Calculated properties

amorphous SiO$_{2}$ surface with an OH density of 4.1 nm⁻², dicarbonyl(cyclopentadienyl)(ethyl)ruthenium adsorbed on a full inhibitor layer of (dimethylamino)trimethylsilane (bound by SiMe3(NMe2) + H* → SiC3H9* + C2H7N; 2.8 per nm²), less one molecule per cell,, 1.45 nm² surface unit cell
functional: ωB97M-V//r²SCAN+rVV10
remark: not checked against measurements; one patch of a glass that a learned potential made; the slab has a lower form
molecular adsorption energy, E(surface + molecule) − E(surface) − E(molecule): -0.77 eV